Within scalar-relativistic r2SCAN, a pair of neutral Ti and Te atoms in vacuum (pair potential normalized to the Coulomb repulsion of the bare nuclei, lowest electronic state obtained) (remark: not checked against measurements; r2SCAN's free Ti atom has a configuration that isn't the lowest in CCSD(T)) is found to have a screening function (1 Å apart) of 0.0105, a screening function (1.1 Å apart) of 0.00780, a screening function (1.2 Å apart) of 0.00560, a screening function (1.3 Å apart) of 0.00403, a screening function (1.4 Å apart) of 0.00288 and a screening function (1.5 Å apart) of 0.00203.
Within HSE06 on r2SCAN geometries, Zn_i at the 30° Shockley partial in Si [No. 227] (Burgers vector 1/6⟨112⟩, line along ⟨110⟩, glide plane (111), core structure: glide set, with its core atoms paired along the line, one defect per 15.4 Å of line) (remark: the same calculation in r2SCAN missed its lab check) is found to have a binding energy to the dislocation (positive if they attract, Fermi level 0.16 eV above the valence band) of 0.89 eV and a binding energy to the dislocation (positive if they attract, Fermi level 1.11 eV above the valence band) of 1.54 eV.
Within LC-ωPBE-D3(BJ)/SMD//B3LYP-D4, the aqueous cleavage of the Si-Si bond of SiF-Si at a corner of a ten-atom cage cut from silicon and capped with H, as on a (111) face (a cluster model of silicon) by F⁻ (3 further explicit waters, etchant at 1 mol/L, associative path) (remark: this method missed its lab check; no saddle was found, so a constrained structure stands in for it) is found to have a Gibbs energy of the second transition state relative to the separated reactants (Si-Si breaks, 25 °C) of 96.2 kJ/mol and a Gibbs energy of the third transition state relative to the separated reactants (Si-O forms, 25 °C) of 103.5 kJ/mol.
Within HSE, interstitial hydrogen near the SiO2/Si(110) heterointerface (interface 1, 1.5 Å deep in Si, 2 bonded Si neighbours when charged +1, 1 when charged -1) (remark: one site in one model; one charge is only metastable; this method missed its lab check; includes rebonding) is found to have a vertical level above valence band of Si (charge 0 to +1) of 0.42 eV, a relaxation energy after the vertical transition (charge 0 to +1) of 0.88 eV and a mass-weighted displacement ΔQ between the charge states (+1/0) of 3.4 amu^½ Å.
The Al-C pair (Al_Si–C_Si) in β-Si3N4 (charge 0, spin 1/2, about C1 symmetry, nucleus: Si with 4 N at 1.72 to 1.74 Å, 1.72 Å from the atom with the most spin, the lower in isotropic coupling's size of 2 such) was studied in r2SCAN on HSE06 geometries, where its net spin on the atom (in its Voronoi cell) equals 0.008 electrons.
substitutional Hf on the Al site at the 180° domain wall lying in the (21-30) plane of wurtzite AlN (inversion domain boundary (IDB*) stepping via migration of its kinks, kink spacing 2½ cells, +2% biaxial strain normal to the polar axis, q = +1, 82 Å² of wall per defect) was studied in HSE06 on r2SCAN+rVV10 geometries (remark: not checked against measurements), where its barrier for the same area of wall without the defect equals 0.824 eV.
the gas-phase dissociation ZnCl(NSi2H6)⁺ → Zn(NSi2H6)⁺ + Cl was studied in ωB97M-V//ωB97X-D3(BJ) (remark: not checked against measurements), where its dissociation energy at 0 K equals 3.52 eV.
gaseous Sn(acac) (name: (acetylacetonato)tin) was studied in ωB97M-V//ωB97X-D3(BJ) (remark: a ground state's spin is unsure), where its C 2p share of the extra electron's orbital in the relaxed anion equals 63 %, its O 2p share of the extra electron's orbital in the relaxed anion equals 20 %, its H 1s share of the extra electron's orbital in the relaxed anion equals 9 %, its share of the extra electron's orbital in the relaxed anion that lies outside the free atoms' occupied shells equals 5 % and its root-mean-square radius of the extra electron's orbital in the relaxed anion equals 2.1 Å.
Sc in place of Hf at the 180° domain wall on (100) in polar orthorhombic (Pca21) Hf0.5Zr0.5O2 (with the tetragonal pattern reversed and the polar layers in register, cations ordered in planes that alternate along c, charge -1, defect at (0, 0, 0) of the non-polar parent's cell, one defect per 51 Å² of wall, wall moving with oxygen crossing the cation plane) was studied in HSE06 on r2SCAN+rVV10 geometries (remark: not checked against measurements), where its barrier for the same area of wall without the defect equals 0.106 eV.
Rh on Hf's site in amorphous Hf41Si11N48 (mean over sites) was studied in r²SCAN (remark: not checked against measurements; a learned potential made the glass), where its substitution energy (against bulk Rh and bulk Hf) equals 2.36 eV.
Within GGA-PBEsol, Pca2_1 ZrO2:(Al,Ga) with 3.12% Al and 3.12% Ga on the cation sublattice and 1.56% charge-compensating V_O on the O sublattice (stress-free cell, one SQS of composition Zr30AlGaO63, uniform +P to -P reversal, polar ↔ spacer layers) (remark: the same calculation in r2SCAN+rVV10 missed its lab check; real films switch at far lower fields) is found to have an intrinsic coercive field from the path's steepest slope (forward) of 5.5 MV/cm and an intrinsic coercive field from the path's steepest slope (backward) of 3.5 MV/cm.
one Na atom on a free-standing trigonal-prismatic (1H) TaS2 monolayer missing one S atom from its upper face (at the first-order saddle point of the penetration path) was studied in rev-vdW-DF2, where its height above the sheet's mid-plane equals -0.63 Å, its Bader charge of Na equals 0.78 e, its Hirshfeld moment of Na equals 0.00 μB, its net spin moment equals 0 μB, its shortest Na-S distance equals 2.37 Å and its shortest Na-Ta distance equals 3.02 Å.
Within PBEsol ΔSCF on r2SCAN+rVV10 geometries, a Cl atom (in ClHSi; bonded to Si, and to Ir of the surface) of reacted SiH2Cl2 (split into ClHSi (on Ir and O), OH (with O from the slab, with no bond to the surface) and Cl (on Ir)) on (111) surface of iridium with 25% of its fcc hollows occupied by oxygen in a 2×2 superstructure (surface concentration Γ = 0.98 nm⁻²) (remark: not checked against measurements; other products may be lower) is found to have a core-level Cl 2p3/2 binding-energy shift (relative to Cl bonded to Si in gaseous SiH2Cl2, after adding the adsorbate-free surface's work function) of -1.98 eV.
Within r2SCAN with spin–orbit coupling + Boltzmann transport with a constant relaxation time, zirconium germanide (ZrGe2) [No. 63] (at the r2SCAN equilibrium geometry, lattice constants ordered c < a < b) (remark: the same calculation in r2SCAN missed its lab check on Hall coefficients for a constant mean free path; so anisotropic that a polycrystal's value can lie far from the mean) is found to have an ordinary weak-field Hall coefficient at 295 K (negative if electron-like) (field along a) of -28.7 ×10⁻¹⁰ m³/C, an ordinary weak-field Hall coefficient at 295 K (negative if electron-like) (field along b) of -2.83 ×10⁻¹⁰ m³/C, an ordinary weak-field Hall coefficient at 295 K (negative if electron-like) (field along c) of -32.0 ×10⁻¹⁰ m³/C and an ordinary weak-field Hall coefficient at 295 K (negative if electron-like) (averaged over directions) of -21.2 ×10⁻¹⁰ m³/C.
wurtzite GaN alloyed with Sc at 8.33% of the cation sites ((0001) film, +3% biaxial strain, one Ga44Sc4N48 SQS, lowest-barrier unconstrained switching path found, 48 f.u.) was studied in r2SCAN+rVV10 (remark: not checked against measurements), where its switching barrier equals 95.1 meV per formula unit.
an O vacancy in the interfacial region of orthorhombic Hf0.5Zr0.5O2(100) on amorphous SiO2 (interface 2 + 1.8 Å into o-Hf0.5Zr0.5O2, 1 hafnium + 2 zirconium neighbours) was studied in HSE (remark: one site in one model; a metastable level; this method missed its lab check), where its transition level above valence band of orthorhombic Hf0.5Zr0.5O2 (0/-1) equals 5.01 eV, its transition level below conduction band of orthorhombic Hf0.5Zr0.5O2 (0/-1) equals 0.55 eV, its transition level above valence band of amorphous SiO2 (0/-1) equals 5.44 eV, its transition level below conduction band of amorphous SiO2 (0/-1) equals 2.03 eV, its transition level above valence band of orthorhombic Hf0.5Zr0.5O2 (-1/-2) equals 4.91 eV and its transition level below conduction band of orthorhombic Hf0.5Zr0.5O2 (-1/-2) equals 0.65 eV.